With r2SCAN molecular dynamics, we obtain for a recoiling Mg atom in MgO in Fm-3m (bonded to 6 O, 184-atom cell at 0 K, kicked along [-1 -0.88 -0.23], 42° from pointing at a bonded neighbour, on a line that passes 0.6 Å from the Mg atom 2.9 Å ahead) (remark: this method missed its lab check in oxides; may depend on the cell's size, as an interstitial ended nearer an image of its vacancy) a TDE for any surviving defect of 70.8 eV and a displacement threshold energy E_d for creating a Frenkel pair of any atom of 70.8 eV.
Calculations on a recoiling In atom in indium monophosphide in F-43m, no. 216 (4-fold coordinated by P, 144 atoms in the cell, 0 K, knock-on direction ≈3° from [111] and 3° from an outward bond vector, P atom 2.5 Å ahead and 0.1 Å off that line) with r2SCAN molecular dynamics (remark: not checked against measurements) yield a TDE for any surviving defect of 11.4 eV and a displacement threshold energy E_d for creating a Frenkel pair of any atom of 11.4 eV.
With PBEsol molecular dynamics, we obtain for a recoiling N atom in boron nitride in F-43m, no. 216 (primary knock-on atom with 4 bonds to B, initial velocity along [0.75 0.4 1], 54° from head-on with a bonded neighbor, aimed 0.9 Å wide of the N atom 2.4 Å ahead, 184-atom system at 0 K) (remark: not checked against measurements) a TDE for any surviving defect of 28.4 eV.